- C₂₄H₄₂As₂Cl₂Pd [P-1, no. 2]: r2SCAN+rVV10 occupation n_1s per H atom 0.6, centre of gravity of the occupied H 1s states with respect to the top of the valence band -4.96 eV, occupation n_3p per Cl atom 5.5, centre of gravity of the occupied Cl 3p states with respect to the top of the valence band -1.86 eV
- Zr₄SiTe₅ [C2/m, no. 12]: r2SCAN+rVV10 maximum ρλ over the transport axes 87.7 ×10⁻¹⁶ Ω m²
- Ce₂N₂Te [I4/mmm, no. 139]: r2SCAN calculated electronic band gap 0.8 eV
- Ta₃AmO₉ [P2₁/m, no. 11]: r2SCAN net magnetization 0.0 Bohr magnetons per atom